Calculated properties

Within LAK, As substituting for S (site 2 of 2) in Mg3S2Se [P3m1] (1 in 8) is found to have a largest spin moment on one atom of 0.351 μB.